Calculated properties

potassium trivanadate (KV₃O₈) (P2₁/m, monoclinic), (102̄) slab by r2SCAN+rVV10 -> surface energy 0.43 J/m2
intermetallic BaPd₃Au₂ (Cmmm, orthorhombic), (021) slab by DFT-r2SCAN -> surface energy 1.15 J/m2
intermetallic Ca₂Pd₃ (Immm, orthorhombic), (112) slab by DFT-r2SCAN -> surface energy 0.96 J/m2
ordered Hf₀.₅Zr₀.₅Zn (Fm3̄m, cubic), (211) slab by DFT-r2SCAN -> surface energy 1.97 J/m2
Bi₁₅Sc₁₆RuS₄₈ (bismuth scandium ruthenium sulfide) (R3, rhombohedral), (011̄2) slab by DFT-r2SCAN -> surface energy 0.30 J/m2
4H-tin disulfide, (101̄0) slab by r2SCAN+rVV10 -> surface energy 0.57 J/m2
hafnium nitride (HfN) (P6₃/mmc, hexagonal), (101̄1) slab by DFT-r2SCAN -> surface energy 2.33 J/m2
intermetallic ScCu₄Ag (F4̄3m, cubic), (100) slab by DFT-r2SCAN -> surface energy 1.61 J/m2